Simulation summary

H interstitial near the amorphous ZrO2/amorphous Al2O3 interface, on the a-ZrO2 side, 5.8 Å from interface 2, bonds: 1 O at charge +1, 2 Zr at charge -1; TASK (remark: one site in one model; shallow levels aren't counted); equilibrium trap charge state with EF at Ev of a-ZrO2 1 e; stable charge state at the CBM of amorphous ZrO2 -1 e